Calculated properties

When the band of the antisymmetric Si-O stretch of O bonded to two Si (mixed with the rock of CH3 bonded to N; one mode per cell) at the reacting site after the step O-H* + SiMe2(NMe2)2 → O-SiMe(NMe2)2* + CH4 on hydroxylated α-cristobalite SiO2(101) (single silanols, 4.9 OH/nm²) (1.6 nm² cell) is calculated with r2SCAN+rVV10 (remark: the product may have lower forms), the mean length of the stretching bonds is 1.617 Å, the Cartesian force constant between the bond's two atoms (along the bond) is 26.4 eV/Å² and the share of the named motion in the band is 60 %.

We ran RPBE//rev-vdW-DF2 on the reaction Ta((CH3)3CN)(N(CH3)2)3* → Ta((CH3)3CN)(CH3NCH2)(N(CH3)2)2* + H* on Si-terminated TaSi2(10-12) (remark: the reactant is unbound in this method, so this means little) and found that its activation barrier from the adsorbed reactant is 1.67 eV.

We ran r2SCAN on HSE06 geometries on the S_N defect in beta-Si3N4 in P6_3/m (charge -2, spin 1/2, on the N site with 3 Si at a mean 1.74 Å, about C1 symmetry, nucleus: Si with 4 N at 1.71 to 1.75 Å, 3.04 Å from the atom with the most spin) (remark: this charge is never the stable one) and found that its net spin on the atom (in its Voronoi cell) is 0.019 electrons.

We ran RPBE on Ru substituting for Si at the (011) twin boundary in C54 TiSi2 (0.88 solute atoms per nm², with a the shortest axis and c the longest) (remark: not checked against measurements) and found that its segregation energy from the same sort of site in bulk TiSi2 (negative if bound) (most stable site) is -0.57 eV.

When the reaction HfCl4 → HfCl3* + Cl* at a full inhibitor layer of trimethylamine (bound by NMe3 → C3H8N* + ½ H2; 3.4 per nm²), less one molecule per cell, on W (110), bare (1.48 nm² cell, gas at 10 Pa) is calculated with transition-state theory on r2SCAN+rVV10 (remark: not checked against measurements; the inhibitors move aside, over an unknown barrier; the product can fall back, so it assumes a further step that takes 1 s; with estimated vibrations), the log10 of the net rate per site in s⁻¹, ignoring competing reactions (150 °C) is 4.2, the log10 of the net rate per site in s⁻¹, ignoring competing reactions (250 °C) is 2.9 and the log10 of the net rate per site in s⁻¹, ignoring competing reactions (350 °C) is 0.3.

We ran r2SCAN on an In atom (bonded to 6 O; 3.69 Å from the defect) at an O vacancy holding one H (charge -1; as H on metal; the missing O was bonded to 1 In, 1 Ga and 1 Zn; nearest metals In at 1.5 Å, Ga at 1.6 Å, Ga at 2.6 Å, Ga at 3.5 Å and Ga at 3.6 Å) in amorphous InGaZnO4 (remark: not checked against measurements; a learned potential made the glass; the structure isn't a minimum in HSE06; metals trap two of the electrons, and in HSE06 such forms are almost never as stable as charge +1; without the cell's charged background, about 0.2 eV higher per unit of positive charge; with the core hole its sign may differ) and found that its initial-state In 1s binding-energy shift (relative to its element's mean in the defect-free film) is -0.14 eV and its initial-state In 1s binding-energy shift (relative to the same atom without the defect) is -0.04 eV.

When one impact of a neutral 25 eV Ar atom on fluorinated (-111) surface of monoclinic HfO2 with 18.3 fluorine atoms per square nanometer (incident along the normal, aimed at a point 0.1 Å from the middle of the widest gap between the top atoms, on a line that passes 1.73 Å from F 1.0 Å above the top and 1.85 Å from F 0.3 Å above the top, slab at 0 K, depths below the host's highest atom, negative above it) is calculated with r2SCAN molecular dynamics (remark: one trajectory, not a mean), the kinetic energy of the projectile (at 39 fs) is 8.95 eV, the kinetic energy of the projectile (at 48.8 fs) is 8.39 eV, the kinetic energy of the projectile (at 59.2 fs) is 8.23 eV, the kinetic energy of the projectile (at 69.4 fs) is 8.30 eV, the kinetic energy of the projectile (at 79.7 fs) is 8.27 eV and the kinetic energy of the projectile (at 90 fs) is 8.25 eV.

We ran PBEsol + transition-state theory with r2SCAN vibrations on Ni2Al3 in P-3m1 (0.2 at.% excess Al) (remark: the same calculation in r2SCAN missed its lab check on diffusion in compounds; leaves out a mechanism that could be faster; a lower path may exist) and found that its Arrhenius activation energy at 300 °C of the net-transport (not tracer) diffusivity of Ni (along c) is 2.94 eV, its log10 of the net-transport (not tracer) diffusivity of Ni in cm²/s at 100 °C (along c) is -41.9, its log10 of the net-transport (not tracer) diffusivity of Ni in cm²/s at 300 °C (along c) is -28.2 and its log10 of the net-transport (not tracer) diffusivity of Ni in cm²/s at 400 °C (along c) is -24.3.

When the reaction [C4H10O3P]* + Mo(cht)(CO)3 → [C4H10O3P]Mo(cht)(CO)2* + CO (Mo(cht)(CO)3 = tricarbonyl(cycloheptatriene)molybdenum) at a full inhibitor layer of butylphosphonic acid (bound by BuPO3H2 + OH* → PC4H10O3* + H2O; 5.4 per nm²) on amorphous Al2O3 with 7.2 OH per nm² (1.11 nm² cell, gas at 10 Pa) is calculated with transition-state theory on r2SCAN+rVV10 (remark: not checked against measurements; a higher saddle may lie on the way; from a constrained structure, not a true saddle; one patch of a glass that a learned potential made; the reference layer relaxed to a lower form; the slab has a lower form; with estimated vibrations), the log10 of the net rate per site in s⁻¹, ignoring competing reactions (150 °C) is -28.4, the log10 of the net rate per site in s⁻¹, ignoring competing reactions (250 °C) is -23.4 and the log10 of the net rate per site in s⁻¹, ignoring competing reactions (350 °C) is -20.0.

When an O atom (bonded to 1 In, 1 Ga and 2 Zn; 2.72 Å from the defect) at interstitial H (charge -1; as a hydroxyl; nearest metals Zn at 2.4 Å, Zn at 2.5 Å, In at 2.6 Å, In at 2.6 Å and In at 2.7 Å) in amorphous oxide with a metal composition of In:Ga:Zn = 2:1:3 is calculated with LAK on r2SCAN geometries (remark: such values missed their lab check; a learned potential made the glass; metals trap two of the electrons, and in HSE06 such forms are almost never as stable as charge +1; includes a lasting rearrangement of the glass), the quadrupole coupling C_Q of ¹⁷O is 3.50 MHz.

When randomly placed Sc atoms on Al sites in Al2Sc in Fd-3m (5.9 per 100 lattice sites, or 9% of the Al sites) is calculated with PBEsol, the root-mean-square displacement of the atoms from their lattice sites is 0.07 Å and the largest principal strain against the perfect crystal at equal volume (in any cell, uncertain by up to 2 points) is 0.3 %.

We ran scalar-relativistic r2SCAN on the titanium–lanthanum neutral-atom pair in isolation (lowest electronic state found, positive if the La end is positive) and found that its dipole moment (0.3 Å apart) is 0.89 D, its dipole moment (0.35 Å apart) is -1.29 D, its dipole moment (0.4 Å apart) is 1.45 D, its dipole moment (0.45 Å apart) is -0.98 D, its dipole moment (0.5 Å apart) is -1.00 D and its dipole moment (0.6 Å apart) is -1.44 D.

We ran scalar-relativistic LDA on the krypton–xenon neutral-atom pair in isolation (lowest electronic state found, relative to the separate atoms) (remark: the same calculation in r2SCAN missed its lab check on noble gases' repulsion below 80 eV) and found that its interaction energy (0.7 Å apart) is 973.8 eV, its interaction energy (0.8 Å apart) is 595.3 eV, its interaction energy (0.9 Å apart) is 380.0 eV, its interaction energy (1 Å apart) is 254.3 eV, its interaction energy (1.1 Å apart) is 176.2 eV and its interaction energy (1.2 Å apart) is 124.6 eV.

We ran PBEsol on Pca2₁ ZrO2 with 6.25% In on cation sites, compensated by vacancies on 1.56% of O sites ((111) film at +2% biaxial strain, one quasi-random Zr30In2O63 cell, single domain, axis 1 the long one and 3 along the polarization as counted from fluorite) (remark: not checked against measurements) and found that its piezoelectric constant d33,f of a clamped film (along its normal) is 0.19 pm/V.

We ran r2SCAN-D4/SMD//B3LYP-D4 with no outer waters on the aqueous conversion of [Pb(C6H4N3)(H2O)5]⁺ (roughly pentagonal pyramidal, singlet, ligand bound by 1 ring N) to [Pb(C6H4N3)(H2O)4]⁺ (square pyramidal, singlet, ligand bound by 1 ring N) (balanced by liquid water; ligand, in any protonation state: benzotriazole) (remark: not checked against measurements) and found that its standard Gibbs energy change at 25 °C is -8.1 kJ/mol.

We ran PBE0-D3(BJ)//ωB97X-D3(BJ) on gaseous Zr(NH2) (name: amidozirconium) (remark: a ground state's spin is unsure) and found that its electronic energy of the quartet relative to the doublet is -0.03 eV.

We ran scalar-relativistic ωB97M-V on the zinc–rhodium neutral-atom pair in isolation (lowest electronic state found, relative to the separate atoms) (remark: not checked against measurements) and found that its interaction energy (0.7 Å apart) is 600.5 eV, its interaction energy (0.8 Å apart) is 356.3 eV, its interaction energy (0.9 Å apart) is 220.4 eV, its interaction energy (1 Å apart) is 138.6 eV, its interaction energy (1.1 Å apart) is 87.64 eV and its interaction energy (1.2 Å apart) is 55.77 eV.

When the reaction HfCp(NMe2)3 → C11H22HfN3* + H* (by C-H scission; HfCp(NMe2)3 = (cyclopentadienyl)tris(dimethylamido)hafnium) at a full inhibitor layer of butanoic acid (bound by nPrCOOH → C4H7O2* + ½ H2; 6.3 per nm²) on Ru (0001), bare (1.57 nm² cell) is calculated with optB88-vdW//r2SCAN+rVV10 (remark: not checked against measurements; a surface atom is drawn up, over an unknown barrier; from a constrained structure, not a true saddle), the transition-state energy (relative to the separated reactants) is 7.24 eV, the activation barrier (from the adsorbed state) is 8.05 eV and the shift of the transition-state energy by the inhibitor (inhibited less uninhibited surface, each at its best site) is 9.42 eV.

When 1/2[1-11](110) slip in Fe-Al compound FeAl in Pm-3m is calculated with r2SCAN, the slip vector length is 2.463 Å.

When the ligand exchange reaction [Pb(NH3)4(H2O)]²⁺ + NH3 → [Pb(NH3)5]²⁺ + H2O in water is calculated with PBE0-D3(BJ)/SMD//B3LYP-D4 with 12 explicit outer waters (remark: the same calculation in ωB97M-V/SMD missed its lab check; the method's mean absolute error on like measurements is 2.2 log units), the log10 of the binding constant at 25 °C is 1.1.

When the reaction Ti(CH3CH(CH3)O)4* → Ti(CH3CH(CH3)O)3(CH3C(CH3)O)* + H* on Al-terminated Al3Ti(110) is calculated with optB88-vdW//rev-vdW-DF2 (remark: this method puts whole depositions too far uphill), the reaction energy (each species adsorbed separately) is 0.54 eV.

We ran r2SCAN+rVV10 on the reaction N2H4(g) → N2H3* + H* (dissociative adsorption; N2H3 goes to the Al atom and H to the N atom) at two bonded surface atoms (bare Al and bare N) on unpassivated clean AlN(10-10) surface (1.23 nm² cell) and found that its Bader charge of the reacting Al atom at the transition state is 2.50 e and its Bader charge of the reacting H atom at the transition state is 0.49 e.

We ran harmonic transition-state theory on r2SCAN+rVV10//rev-vdW-DF2 on the CuI(a) → Cu(a) + I(a) dissociation step on the Cu(111) facet (remark: the same calculation in rev-vdW-DF2 missed its lab check on barriers) and found that its log10 of the forward rate constant in s⁻¹ (200 °C) is 10.8, its log10 of the forward rate constant in s⁻¹ (300 °C) is 11.1, its log10 of the forward rate constant in s⁻¹ (400 °C) is 11.2, its log10 of the backward rate constant in s⁻¹ (300 °C, per site at unit coverages) is 11.5 and its log10 of the reaction probability per collision from the gas (300 °C) is 0.0.

When OH⁻-mediated Ge–O cleavage of GeF3-OSiH3, a cluster model of oxidized SiGe, in aqueous solution (3 further explicit waters, etchant at 1 mol/L, associative path) is calculated with r2SCAN-D4/SMD//B3LYP-D4 (remark: this method missed its lab check; no saddle was found, so a constrained structure stands in for it; in ωB97M-V/SMD it lies below a neighboring minimum, so is no barrier from that side), the Gibbs energy of the first transition state relative to the separated reactants (Ge-O forms and H transfer, 25 °C) is 31.8 kJ/mol.

When SrO-terminated tetragonal SrTiO3(001), hydroxylated with 3.3 two-Sr-bridging OH and 3.3 lattice OH per nm², with H2S adsorbed (coverage 0.83 per nm², intact) is calculated with HSE06-D3//r2SCAN+rVV10 (remark: not checked against measurements; the real surface's reconstruction is left out; the surface is metastable, as it has a lower form; at best metastable, as a reacted form is lower in r2SCAN+rVV10), the adsorption energy (negative if bound) is -0.73 eV.

When AlMe2Cl adsorbed on bare Si(111), with adatoms and rest atoms (2×2) (coverage 0.65 per nm², intact) is calculated with rev-vdW-DF2//r2SCAN+rVV10 (remark: the same calculation in r2SCAN+rVV10 missed its lab check; partly dissociated, with a bond stretched by over 18%; at best metastable, as a reacted form is lower in r2SCAN+rVV10), the adsorption energy (against half a free [AlMe2Cl]2 molecule) is -0.77 eV.

When an O atom (bonded to 3 In and 1 Ga; 3.65 Å from the defect) at an O vacancy holding two H (charge +2; as one H on metal and a hydroxyl; the missing O was bonded to 3 In and 1 Zn; nearest metals Zn at 1.8 Å, In at 2.1 Å, In at 2.4 Å, In at 2.4 Å and Ga at 3.8 Å) in amorphous oxide with a metal composition of In:Ga:Zn = 2:1:1 is calculated with r2SCAN (remark: such values missed their lab check; a learned potential made the glass), the quadrupole coupling C_Q of ¹⁷O is -1.62 MHz and the field-gradient asymmetry η is 0.88.

When Cu(H2O)4+ + CH4N2S = Cu(CH4N2S)(H2O)3+ + H2O (aqueous) (ligand, in any protonation state: thiourea) is calculated with PBE0-D3(BJ)/SMD//B3LYP-D4 with 12 explicit outer waters (remark: the same calculation in ωB97M-V/SMD missed its lab check; the method's mean absolute error on like measurements is 2.2 log units; a structure keeps a stray imaginary mode), the log10 of the binding constant at 25 °C is 8.3.

When a (110) superlattice of rutile TiO2 and SnO2 (3 and 1 cation planes in turn, stress-free) is calculated with PBEsol (remark: not checked against measurements; the rutile cell can't hold a distortion that may lower it), the energy relative to 0.75 rutile TiO2 + 0.25 rutile SnO2 is 82.0 meV per formula unit.

When dissociative electron attachment to gas-phase Co(SiH3)(CO)2 producing Co(SiH3)(CO)⁻ and CO is calculated with B2GP-PLYP-D3(BJ)//ωB97X-D3(BJ) (remark: not checked against measurements; a ground state's spin is unsure), the thermochemical threshold energy at 0 K is 0.06 eV.

We ran PBE0-D3(BJ)/SMD//B3LYP-D4 on the cleavage of the Si–O bond by aqueous OH⁻ in the SiF3-OSi(OH)F2 cluster model of SiO2 (3 further explicit waters, etchant at 1 mol/L, associative path) (remark: this method missed its lab check; no saddle was found, so a constrained structure stands in for it) and found that its Gibbs energy of the first transition state relative to the separated reactants (Si-O forms, 25 °C) is -37.9 kJ/mol.

When the Co_W defect in tungsten carbide (W2C) in P-31m (rich limits set by the pure elements or spontaneous vacancies, ignoring other compounds) is calculated with r2SCAN (remark: not checked against measurements), the solution energy (W-rich, Co from bulk Co) is 0.75 eV and the solution energy (C-rich, Co from bulk Co) is 0.71 eV.